Simulation summary

S substituting for Al at the Σ3 (112)[1-10] symmetric tilt grain boundary in CsCl-type RuAl, segregant areal density 1.15 nm^-2 by RPBE (remark: not checked against measurements) → most-stable-site segregation energy, bulk RuAl same-site reference, negative when bound -0.33 eV